Calculated properties

NiAu5Pd2 (#21) was studied in vdW-DF-cx (remark: doubtful: it includes the strain energy of another functional's geometry), where its mixing energy relative to Ni3Pd and Au3Pd in the I4/mmm structure equals 55.11 meV per atom.